DFT results

[r2SCAN on HSE06 geometries] hexagonal gallium nitride, (Fe_Ga–F_N) defect complex, charge +2, spin 5/2, about Cs symmetry, nucleus: Ga with 4 N at 1.93 to 1.96 Å, 3.2 Å from the atom with the most spin, mean of 2 alike, the lower in isotropic coupling's size of 2 such (remark: the isotropic part lacks core polarization; in a test radical the isotropic part was over 25% off the all-electron value): gallium-69 contact hyperfine constant = 7.96 MHz, axial hyperfine coupling constant b of ⁶⁹Ga (with A∥ = a + 2b) = 1.43 MHz